Task: estimate the RPBE ΔSCF on r²SCAN+rVV10 geometries result for a surface Ta atom (bonded to 5 N, and to Sn of the adsorbate; 0.6 Å below the adsorbate-free surface's top heavy atom) beside reacted SnCl4 (split into Cl2Sn (on Ta) and 2 × Cl (on Ta)) on distorted, bare (100) slab of cubic TaN (coverage 0.65 per nm²) (remark: its lab check passed, but had no case like this; the thin slab distorts; the surface is metastable, as it has a lower form; the slab is probably too thin, so it may be 0.4 eV off; other products may be lower).
Answer: Ta 4f7/2 CLS relative to the substrate component -0.59 eV